DFT results

| Formula | Symmetry | Functional | Result |
|---|---|---|---|
| CuGe4P3 | No. 38 | DFT (PBE) | magnetic moment 0.0 μB per atom |
| LiZnSb | F-43m | r2SCAN+rVV10 | modulus of elasticity in shear 37 GPa; E 90 GPa |
| Cs5Mn6Sb4As2 | No. 139 | DFT (PBE) | magnetic moment 0.0 μB per atom |
| Mg3Sn2P4Te | P1 | r2SCAN meta-GGA | magnetic moment 0.0 μB per atom |